First-principles data

[r2SCAN] YInSe2 (space group R3m): me* = 0.49 m_0
[TASK] ordered Rb0.5K0.5ZnAs (space group P-3m1): me* = 0.12 m_0
[r2SCAN] GaCd2AgSe3S (space group Cm): me* = 0.11 m_0
[r²SCAN+SOC] Rb2LaBiS4 (space group P2/m) (remark: doubtful): me* = 0.55 m_0
[optPBE-vdW] CdPb2O2I2 (space group C2/m): me* = 0.50 m_0
[HSE06] NbAlCa2O6 (space group I4/m): me* = 1.22 m_0
[r2SCAN] BaCaHgF6 (space group Imm2): me* = 0.74 m_0
[PBEsol] ZrAuPO5 (space group C2/c): me* = 0.76 m_0
[LDA] BeHgMgS3 (space group Imm2): me* = 0.20 m_0
[HLE17] NbCs3SeTe3 (space group R3m): me* = 1.53 m_0
[LDA] SnRhTiLi (space group F-43m): me* = 0.87 m_0
[PBEsol+D3(BJ)] SrAgI2Br (space group C2): me* = 0.25 m_0
[r²SCAN+rVV10] Cs2NaInI4 (space group P2/m): me* = 0.54 m_0
[WC] LiKSe (space group P-6m2): me* = 0.28 m_0
[r2SCAN] Ca4AsSbO (space group I4mm): me* = 0.27 m_0
[r2SCAN] CdSrBaTeO6 (space group Cm): me* = 0.35 m_0
[PBEsol+D3] LiRbTeF6 (space group P312): me* = 1.45 m_0
[SOGGA] Mg4ZrSnO8 (space group P2/m): me* = 0.40 m_0
[PBEsol] Mg2AsH (space group R-3m): me* = 0.40 m_0
[PBEsol] magnesite (MgCO3) (space group R-3c), biaxial ε∥ = -1.5%, (0001) plane: me* = 1.18 m_0
[r2SCAN] ordered In0.6Ga0.4P0.8As0.2 (space group Imm2): me* = 0.08 m_0
[PBEsol] Sn2BiNaO6 (space group R3): me* = 1.00 m_0
[r2SCAN] Sr3GeN3 (space group R-3): me* = 0.95 m_0
[TM] chalcopyrite BeGeN2 (remark: doubtful): me* = 0.37 m_0
[PBEsol] KBa2BiO5 (space group Immm): me* = 0.72 m_0
[r2SCAN] Y4N2O3 (space group C2/m): me* = 0.87 m_0
[LDA] Zn3S2Te (space group I-4m2): me* = 0.14 m_0
[PBEsol] ZnSiN2 (space group R3m): me* = 0.23 m_0
[LDA] TlSrBr3 (space group R3c): me* = 1.44 m_0
[HSE06] ordered LiCdP0.5Sb0.5 (space group R3m): me* = 0.07 m_0
[r2SCAN] ordered Cd0.5Hg0.25Zn0.25S (space group Amm2): me* = 0.13 m_0
[r2SCAN] GeSi9 (space group Imm2) (remark: doubtful): me* = 0.27 m_0